the gas-phase dissociative ionization e⁻ + GeH(OMe)2 → GeH(OMe) + OCH3⁺ (rearranged) + 2 e⁻ | ωB97M-V//ωB97X-D3(BJ) (remark: not checked against measurements) | 0 K thermochemical limit for the reaction 9.20 eV
gas-phase ion-pair formation e⁻ + AlCl(OEt) → Al(OEt)⁺ + Cl⁻ + e⁻ | CCSD(T)//ωB97X-D3(BJ) (remark: not checked against measurements) | 0 K thermochemical limit for the reaction 8.07 eV
the gas-phase ion-pair formation e⁻ + Mo(CO)(NH3) → Mo(NH3)⁻ + CO⁺ + e⁻ | PBE0-D3(BJ)//ωB97X-D3(BJ) (remark: not checked against measurements) | 0 K thermochemical limit for the reaction 15.20 eV
the gas-phase dissociative ionization e⁻ + TiCl3(OtBu) → TiCl3⁺ + OtBu + 2 e⁻ | r2SCAN-D4//ωB97X-D3(BJ) (remark: not checked against measurements) | 0 K thermochemical limit for the reaction 13.03 eV
gas-phase DEA reaction IrO₂Br + e⁻ → IrO₂ + Br⁻ | PBE0-D3(BJ)//ωB97X-D3(BJ) (remark: not checked against measurements) | 0 K thermochemical limit for the reaction -0.21 eV
H⁺ fragment ion production via e⁻ + SiH₃(CF₃) → SiH₂(CF₃) + H⁺ + 2e⁻ in the gas phase | PBE0-D3(BJ)//ωB97X-D3(BJ) (remark: not checked against measurements) | 0 K thermochemical limit for the reaction 17.39 eV
the gas-phase ion-pair formation e⁻ + Ru(chd)(CO)3 → Ru(chd)(CO)2⁻ + CO⁺ + e⁻, chd: 1,3-cyclohexadiene | ωB97M-V//ωB97X-D3(BJ) (remark: not checked against measurements) | 0 K thermochemical limit for the reaction 14.71 eV
the gas-phase dissociative ionization e⁻ + TaClBr → TaBr + Cl⁺ + 2 e⁻ | CCSD(T)//ωB97X-D3(BJ) (remark: not checked against measurements; includes a large, rough spin-orbit shift; a ground state's spin is unsure) | 0 K thermochemical limit for the reaction 17.95 eV